α-quartz SiO2(0001) with 9.7 geminal silanols per nm², etch step (*O)SiF3 + ClF3(g) → *OClF2 + SiF4(g) (ClF3 breaking the last Si-O back bond; once the site has reacted with 1 HF), 1.44 nm² cell by r²SCAN+rVV10 => r(O–Cl) (newly formed bond, product) 1.78 Å